| Formula | System | Functional | Remark | Back-bond strength as mean ICOHP before modification, O–Hf bonds that stay intact at surface O bonding to 1 added H [eV] | Post-modification mean ICOHP of surviving back bonds to Hf at surface O bonded to 1 added H [eV] |
|---|---|---|---|---|---|
| restructured a-HfO2 with F after adsorption of 0.8 HF molecules per nm² | 1.20 nm² surface cell | r²SCAN+rVV10 | from a provisional projection; one patch of a glass that a learned potential made | -7.41 | -4.28 |